Calculated properties

NaNiTe2 (space group C2/c) by DFT-PBEsol => ρ 5.585 g cm⁻³, mean nearest-neighbour (NN) spacing 2.660 angstrom, lattice parameter a 8.714 angstrom, length of lattice vector b 9.603 angstrom, c-axis length 5.180 angstrom, β (conventional cell) 112.4 degrees
GeBr4 (space group P-43m), +3% biaxial strain in the (001) plane by r2SCAN+D3(BJ) => ρ 3.470 g cm⁻³, mean nearest-neighbour (NN) spacing 2.282 angstrom, shortest Ge–neighbor distance in the first coordination shell 2.282 angstrom, d_max from Ge to its first coordination shell 2.282 angstrom, out-of-plane strain normal to (001) -0.888 %